According to HSE06+D3(BJ), Se₄SnZr (Cmc2₁) (remark: doubtful) has an electron effective mass m* of 0.50 m₀.
At the HSE06 level, AuCu₂Pd₆Sn₃ (Pmmm) shows a DOS within ~0.4 eV of EF of 0.353 states/eV per atom.
According to HSE06, HgGaSbTe (R3m) (remark: doubtful: it includes the strain energy of another functional's geometry) has an E_form of -0.25 eV per atom.
At the vdW-DF3-opt1 level, the (010) surface of Bi₂Br₇Rb (P1̄) (film thickness 9.1 Å) shows a theoretical band gap of 2.89 eV.
According to vdW-DF-C09, Cu replacing Rh (Cu_Rh) in Ir₃Rh₂ (I4/mmm) (1-in-10 replacement) has a DOS within ~0.4 eV of EF of 1.113 states/eV per atom.
At the MACE-MPA-0 (machine-learned potential) level, GeLaTa (P4/nmm) shows a G_VRH of 34.68 GPa, a modulus of elasticity (Hill average) of 91.22 GPa, a C11 of 123.5 GPa, a C12 of 99.25 GPa, a C13 of 43.67 GPa and a C33 of 128.8 GPa.
At the HSEsol level, CoFe₉Mn₃Ni₂ (Cm) shows a theoretical band gap of 0.00 eV.
According to LDA, Y4LuP5 (I4/m) (remark: doubtful: it includes the strain energy of another functional's geometry) has an E_form of -1.67 eV per atom.
According to DSH, Ru replacing Fe (Ru_Fe) in FeLiO₆Sn₂ (C2/c) (1-in-4 replacement) (remark: not the ground state; doubtful) has a theoretical maximum gap around the Fermi energy of 2.723 eV.
At the HSE06 level, HfSi6C7 (Imm2) shows a theoretical band gap of 1.63 eV.
According to vdW-DF-C09, Zr replacing Y (Zr_Y) (7-fold site) in Ir₂PdY₄ (R3̄m) (1-in-16 replacement) (remark: doubtful: it includes the strain energy of another functional's geometry) has a substitution energy of 0.34 eV.
According to LDA, BaGa₂GeMn (P2/m) has a DOS within ~0.4 eV of EF of 0.397 states/eV per atom.
At the r2SCAN-L level, Au substituting for Pd (site 2 of 7) in Pt3Pd13 (Amm2) (1 in 26) shows a DOS within ~0.4 eV of EF of 1.644 states/eV per atom.
According to optB88-vdW, the (110) surface of Nb₃Rh (Fm3̄m) (film thickness 9.0 Å) has a vacuum work function of 4.22 eV.
According to r²SCAN, WMo2CrC4 (Imm2) has an a of 5.557 Å, a b lattice parameter of 5.758 Å, a unit-cell parameter c of 9.926 Å, a mass per unit volume of 9.951 g/cm³, a mean nearest-neighbor separation of 2.136 Å and an average bond length from Cr to its 6 closest atoms of 2.127 Å.
According to PET-OMat-S (machine-learned potential), CeAgSi2 (Cmcm) has an E_form of -0.51 eV per atom.